Q: What does vdW-DF3-opt2 give for Zr₃Co₂Cu [Cmmm]?
A: The density of electronic states g(E) within roughly 0.2 eV on either side of the Fermi level is 0.979 states/eV per atom.